{"formula": "In3AlN4", "sg": "C2/m", "case": "+1% uniaxial strain along [010]", "xc": "HSE06@PBE", "calculated direct gap E_g,dir [eV]": 1.549}
{"formula": "GeSiO4", "sg": "Ima2", "case": "at 1.5 GPa", "xc": "HSE06@PBE", "calculated direct gap E_g,dir [eV]": 5.887}